Formula, Space group, Case, Functional, Remark, Result
InMg2AgS4, "I-42m, #121", -, r2SCAN, signs depend on the cell's orientation, r63 (electronic contribution) 0.76 pm/V; r41 (electronic contribution) 0.78 pm/V
BaSc2O7B2, "R32, #155", -, r2SCAN, without LO-TO splitting, highest Γ-point phonon frequency 1240 1/cm
double perovskite ReBa2NaO6, -, holes, HSE06 + spin-orbit coupling, -, Seebeck coefficient S at T = 900 K and doping concentration 1e+18 cm⁻³ 866 μV/K; Seebeck coefficient S at T = 900 K and doping concentration 1e+19 cm⁻³ 667 μV/K; Seebeck coefficient S at T = 900 K and doping concentration 1e+20 cm⁻³ 469 μV/K; Seebeck coefficient S at T = 900 K and doping concentration 1e+21 cm⁻³ 270 μV/K
IrCs2Te3O12, "C2/m, #12", at 600 K, r2SCAN, -, lattice thermal conductivity κ_L of an individual 100 nm crystallite along the a axis 1.4 W/mK; intragrain lattice thermal conductivity along b for a grain size of 100 nm 1.6 W/mK; lattice thermal conductivity along the c axis within a single 100 nm grain 1.5 W/mK
PdMnO4, "C2/m, #12", at 600 K, r²SCAN+U+rVV10, -, phonon frequency at 50% of cumulative κ_lat (grain size 100 nm) 159 1/cm; phonon frequency at 90% of cumulative κ_lat (grain size 100 nm) 309 1/cm
SrAl2O4, Ama2, electrons, HSE06 + spin-orbit coupling, -, Seebeck coefficient S at room temperature and doping concentration 1e+18 cm⁻³ -390 μV/K; Seebeck coefficient S at room temperature and doping concentration 1e+19 cm⁻³ -201 μV/K; Seebeck coefficient S at room temperature and doping concentration 1e+20 cm⁻³ -62 μV/K
SnCdCu2TeSe3, "Cm, #8", -, r²SCAN + spin-orbit coupling, "The undoped crystal's own electrons and holes change the coefficient by 10 μV/K or more up to 10¹⁹ per cm³ at 300 K, up to 10²⁰ at 600 K and up to 10²⁰ at 900 K, and the second set's often at heavier doping and lower temperature too. Those values, of which some even have their sign reversed, hang on the gap, and on giving electrons and holes the same relaxation time. r2SCAN usually makes a gap too narrow. HSE06 gives these bands a gap of 0.53 eV", intrinsic conductivity normalised by the relaxation time τ at room temperature 0.45 ×10¹⁸ per Ω m s; intrinsic conductivity normalised by the relaxation time τ at 600 K 1.4 ×10¹⁸ per Ω m s; intrinsic conductivity normalised by the relaxation time τ at 900 K 3.2 ×10¹⁸ per Ω m s
Gd2Si2O7, "P21/c, #14", at 600 K, r2SCAN, -, lattice thermal conductivity κ_L of an individual 100 nm crystallite along the a axis 1.5 W/mK; intragrain lattice thermal conductivity along b for a grain size of 100 nm 1.7 W/mK; lattice thermal conductivity along the c axis within a single 100 nm grain 1.7 W/mK
SrPt2S4, P21/m, -, r2SCAN, -, maximum polar LO phonon wavenumber 475 1/cm
β-ZnPrPO, "R-3m, #166", at 600 K, r2SCAN, -, phonon frequency below which 50% of the heat is carried 55 1/cm; phonon frequency below which 90% of the heat is carried 119 1/cm
SnC2O4, "C2/c, #15", -, r²SCAN+rVV10, -, E_form -1.26 eV/atom
Re2NiSr4O12, "R-3m, #166", -, HSE06, -, optical permittivity ε_opt 4.52; refr. index 2.13; optical birefringence 0.019; sub-bandgap reflectance 0.130; α_e 30.4 Å³ per formula unit
NiAs-type NbS, "P63/mmc, #194", -, r2SCAN, -, calculated energy gap 0.00 eV
GeIrTe, "P21/c, #14", at 600 K, r2SCAN, -, cubic force at classical thermal amplitudes (% of harmonic) 19; Γ_4ph as a percentage of Γ_total for heat-carrying phonons 6; percentage contribution of tunneling to thermal conductivity 2
stibnite (Sb2S3), -, -, r²SCAN + spin-orbit coupling, -, intrinsic S_aa(900 K) 200 μV/K; Seebeck coefficient S_b of the undoped material at 900 K -586 μV/K; intrinsic c-axis thermopower at 900 K -2 μV/K
SnZnCu2Te2Se2, "Fmm2, #42", electron carriers, HSE06 + spin-orbit coupling, -, Seebeck coefficient S at T = 600 K and doping concentration 1e+18 cm⁻³ -128 μV/K; Seebeck coefficient S at T = 600 K and doping concentration 1e+19 cm⁻³ -206 μV/K; Seebeck coefficient S at T = 600 K and doping concentration 1e+20 cm⁻³ -84 μV/K
AgBF4, "Cmcm, #63", -, r2SCAN, has imaginary modes; without LO-TO splitting, highest Γ-point phonon frequency 1069 1/cm
YSe2, "P21/c, #14", -, r²SCAN + spin-orbit coupling, "The undoped crystal's own electrons and holes change the coefficient by 10 μV/K or more up to 10¹⁹ per cm³ at 600 K and up to 10¹⁹ at 900 K, and the second set's often at heavier doping and lower temperature too. Those values hang on the gap, and on giving electrons and holes the same relaxation time. r2SCAN usually makes a gap too narrow. HSE06 gives these bands a gap of 0.54 eV", Seebeck coefficient S of the undoped material at room temperature 341 μV/K; Seebeck coefficient S of the undoped material at 600 K 227 μV/K; Seebeck coefficient S of the undoped material at 900 K 191 μV/K
cubic TaC, -, at 300 K, r2SCAN, -, median mean free path of heat-carrying phonons 260 nm; median speed of heat-carrying phonons 2.3 km/s; median lifetime of the phonons responsible for heat conduction 100 ps
HoRbS2, "R-3m, #166", -, r²SCAN and r²SCAN+rVV10, -, maximum polar LO phonon wavenumber 298 1/cm
Tc2Nd2O7, "Fd-3m, #227", at 300 K, r2SCAN, -, phonon frequency below which 50% of the heat is carried 54 1/cm; phonon frequency below which 90% of the heat is carried 181 1/cm
HgAl2Te4, I-4, -, r²SCAN+rVV10, -, phonon cutoff frequency 346 1/cm; highest LO phonon frequency at Γ 338 1/cm; mean vibrational frequency 148 1/cm; Debye temperature θ_D from the average phonon frequency 283 K; width of the largest phonon bandgap 113 1/cm; ZPE 27.5 meV/atom
Mg4Te3Se, "R3m, #160", -, HSE06, -, optical permittivity ε_opt 4.79; refr. index 2.19; optical birefringence 0.002; sub-bandgap reflectance 0.139; α_e 33.5 Å³ per formula unit
FeSr2F6, "P21/c, #14", at 300 K, r²SCAN+U, -, phononic part of the thermal conductivity for heat flow along the crystallographic a axis 1.3 W/mK; κ_L along b 1.9 W/mK; κ_L along c 1.6 W/mK